Computed values

r²SCAN gives CuMnHfS4 [Imma] (at 600 K) a lattice contribution to the thermal conductivity of 1.8 W/(m·K), a lattice thermal conductivity κ<sub>l</sub> in the absence of isotopic disorder of 1.8 W/(m·K), a lattice thermal conductivity including grain-boundary scattering (100 nm grains) of 1.3 W/(m·K), a lattice thermal diffusivity of 0.86 mm²/s, a volumetric specific heat at constant volume of 2.12 MJ/(m³ K) and a heat-capacity-weighted anharmonic linewidth (% of frequency) of 7.1.
r²SCAN predicts that half-Heusler FeZrTe has a mean vibrational wavenumber of the Fe sublattice of 226 cm⁻¹, a mean vibrational wavenumber of the Zr sublattice of 183 cm⁻¹ and a mean vibrational wavenumber of the Te sublattice of 155 cm⁻¹.